Simulation summary

| formula | space group | functional | surface energy weighted by Wulff facet area fractions [J/m^2] | percentage of total facet area from the dominant form in the equilibrium morphology [%] | equilibrium morphology flatness | particle elongation (Gibbs–Wulff construction) | sphericity (Wulff construction) | formation energy of a 5-nanometer particle [eV per atom] |
|---|---|---|---|---|---|---|---|---|
| Co$_{24}$CsGe$_{26}$ | P$\bar{6}$2m | r²SCAN | 0.64 | 72 | 4.85 | 1 | 0.62 | 0.050 |